PET-OMat-S (machine-learned potential) run on Cs2Te3 [Cmc21], (110) surface, 20.6 Å film finished: E_surf = 0.1 J/m^2
DFT (PBEsol) run on BaCuCrAs2 (100) [No. 119], 8.1 Å film finished: E_surf = 0.9 J/m^2